Simulation summary

GGA-PBEsol gives Nb substituting for Ti in Ti2InN (P63/mmc) (1 in 16) a N(E) within ~0.4 eV of EF of 0.524 states/eV per atom.